Simulation summary

[r²SCAN] trigonal C2Cs2Pd (P-3m1, no. 164): crystallographic density D_x = 4.46 g/cc, energy relative to competing phases = -18 meV per atom, crystal binding energy relative to isolated atoms = 4.19 eV/atom